{"formula": "cobalt disilicide (CoSi2)", "sg": "Fm-3m", "case": "isolated 0.38 nm thick (110) slab, 2 atomic layers, 300 K, current along [001]", "xc": "RPBE on rescaled r2SCAN geometries", "remark": "not checked against measurements", "ballistic-limit G/W [G₀/nm]": 2.97, "ballistic conductance per unit area [×10¹⁵ S/m²]": 0.605, "ballistic conductance per unit area normalised by its bulk value": 0.768, "σ/σ_bulk in the constant relaxation time approximation with τ = τ_bulk": 0.381}
{"formula": "tantalum (Ta)", "sg": "Im-3m", "case": "isolated 0.47 nm thick (110) slab, 2 atomic layers, 300 K, current along [001]", "xc": "r2SCAN", "remark": "not checked against measurements", "ballistic-limit G/W [G₀/nm]": 13.7, "ballistic conductance per unit area [×10¹⁵ S/m²]": 2.27, "ballistic conductance per unit area normalised by its bulk value": 1.29, "σ/σ_bulk in the constant relaxation time approximation with τ = τ_bulk": 1.27}
{"formula": "gold (Au)", "sg": "Fm-3m", "case": "isolated 1.17 nm thick (110) slab, 8 atomic layers, 300 K, current along [1-10]", "xc": "PBEsol + non-self-consistent spin-orbit coupling on rescaled r2SCAN geometries", "remark": "not checked against measurements", "ballistic-limit G/W [G₀/nm]": 13.6, "ballistic conductance per unit area [×10¹⁵ S/m²]": 0.915, "ballistic conductance per unit area normalised by its bulk value": 0.999, "σ/σ_bulk in the constant relaxation time approximation with τ = τ_bulk": 0.897}
{"formula": "iridium (Ir)", "sg": "Fm-3m", "case": "isolated 0.67 nm thick (111) slab, 3 atomic layers, with 7.8 F atoms/nm² adsorbed in an ordered layer on the top face, 300 K, current along [1-21]", "xc": "r2SCAN", "remark": "not checked against measurements", "width-normalised ballistic conductance for a chemical potential shift of -0.2 eV [G₀/nm]": 14.4, "width-normalised ballistic conductance for a chemical potential shift of -0.1 eV [G₀/nm]": 14.5, "width-normalised ballistic conductance for a chemical potential shift of +0.1 eV [G₀/nm]": 14.5, "width-normalised ballistic conductance for a chemical potential shift of +0.2 eV [G₀/nm]": 14.5}